First-principles data

PBEsol run on PrAlO3 crystallized in a perovskite lattice, unstressed R-3c structure (remark: not checked against measurements) finished: lowest non-acoustic phonon frequency at the gamma point (20-atom cell, LO-TO splitting omitted) = 46 cm^-1, highest Γ-point optical phonon frequency (20-atom cell, without LO-TO splitting) = 756 cm^-1